{"compound": "Cd6Te5Se", "space_group": "Cm, #8", "method": "vdW-DF", "harmonic mean of the directional hole effective masses [mₑ]": 0.127}
{"compound": "Sc4InN5", "space_group": "I4/m", "method": "GGA-PBEsol", "volume per atom [Å³/atom]": 11.4}
{"compound": "Nb4AsP3", "space_group": "P1, #1", "method": "PET-OMAD-S (machine-learned potential)", "energy of mixing ΔE_mix (reference states: NbP and NbAs, both in space group I41md) [meV atom⁻¹]": 9.027}
{"compound": "Ga2TeSe", "space_group": "P-3m1, #164", "system": "sheet, 3 layers", "method": "revPBE+D3(BJ)", "cleaving energy [J/m2]": 0.49}